First-principles data

TASK predicts that substitutional N on an O site near the amorphous HfO2/amorphous InGaZn4O7 interface (0.2 Å into the amorphous InGaZn4O7 from interface 2, at a site bonded to 2 Hf + 1 Zn) (remark: one site in one model; a metastable level in HSE06; the glass itself may hold the carrier; includes a wider rearrangement of the stack; not converged with the cell's size; the same calculation in HSE06 missed its lab check) has a transition level above valence band of amorphous InGaZn4O7 (+3/+2) of 1.65 eV.
r²SCAN predicts that substitutional N on an O site near the amorphous Al2O3/amorphous InGaZn4O7 interface (2.3 Å into the amorphous Al2O3 from interface 1, at a site bonded to 4 Al) (remark: one site in one model; a metastable level in HSE06; the glass itself may hold the carrier; includes a wider rearrangement of the stack; not converged with the cell's size; the same calculation in HSE06 missed its lab check) has a transition level above valence band of amorphous InGaZn4O7 (+4/+3) of 0.98 eV.